{"formula": "Au", "sg": "Fm-3m", "case": "Ga on Au's site", "xc": "LAK + defect scattering theory", "residual resistivity per atomic percent in the dilute limit [μΩ cm per at.%]": 2.40}
{"formula": "Al3Sc", "sg": "#221", "case": "Ar_Al defect", "xc": "PBEsol + defect scattering theory", "remark": "not checked against measurements", "residual resistivity per atomic percent in the dilute limit [μΩ cm per at.%]": 24.9}
{"formula": "TiSi2", "sg": "#63", "case": "B_Si defect, 4c silicon site, first neighbor another silicon atom 2.51 Å away", "xc": "PBEsol + defect scattering theory", "remark": "not checked against measurements; may not be converged with the cell's size", "average residual resistivity per at.% over crystal directions, dilute limit [μΩ cm per at.%]": 2.56}
{"formula": "Ni2Si", "sg": "#62", "case": "Cu_Si defect", "xc": "LAK + defect scattering theory", "remark": "not checked against measurements", "average residual resistivity per at.% over crystal directions, dilute limit [μΩ cm per at.%]": 11.1}
{"formula": "MoSi2", "sg": "#139", "case": "Ar_Si defect", "xc": "r2SCAN + defect scattering theory", "remark": "not checked against measurements; only the initial slope, as a whole at.% may add far less; may not be converged with the cell's size", "average residual resistivity per at.% over crystal directions, dilute limit [μΩ cm per at.%]": 219, "specific residual resistivity along the a axis (dilute limit) [μΩ cm per at.%]": 135, "specific residual resistivity along the c axis (dilute limit) [μΩ cm per at.%]": 386}
{"formula": "Al3Zr", "sg": "Pm-3m", "case": "Al on Zr's site", "xc": "r2SCAN + defect scattering theory", "remark": "not checked against measurements", "residual resistivity per atomic percent in the dilute limit [μΩ cm per at.%]": 13.4}
{"formula": "RhSi", "sg": "#198", "case": "V_Rh defect", "xc": "r2SCAN + defect scattering theory", "remark": "not checked against measurements; only the initial slope, as a whole at.% may add far less", "residual resistivity per atomic percent in the dilute limit [μΩ cm per at.%]": 100}
{"formula": "Ta", "sg": "#229", "case": "F_i defect", "xc": "LAK + defect scattering theory", "residual resistivity per atomic percent in the dilute limit [μΩ cm per at.%]": 6.12}
{"formula": "Ru2Al3", "sg": "#139", "case": "Si_Al defect, aluminum site at Wyckoff position 4e", "xc": "RPBE + defect scattering theory", "remark": "not checked against measurements", "average residual resistivity per at.% over crystal directions, dilute limit [μΩ cm per at.%]": 5.01}
{"formula": "Al3Nb", "sg": "#139", "case": "Cu_Nb defect, D0_22 structure", "xc": "PBEsol + defect scattering theory", "remark": "not checked against measurements; only the initial slope, as a whole at.% may add far less; may not be converged with the cell's size", "average residual resistivity per at.% over crystal directions, dilute limit [μΩ cm per at.%]": 81.8}
{"formula": "W5Si3", "sg": "#140", "case": "off-center O on the Si site, Si (4a) site", "xc": "RPBE + defect scattering theory", "remark": "not checked against measurements; spin-orbit coupling would change it", "average residual resistivity per at.% over crystal directions, dilute limit [μΩ cm per at.%]": 41.8}
{"formula": "Al", "sg": "#225", "case": "Au_Al defect", "xc": "RPBE + defect scattering theory", "residual resistivity per atomic percent in the dilute limit [μΩ cm per at.%]": 1.50}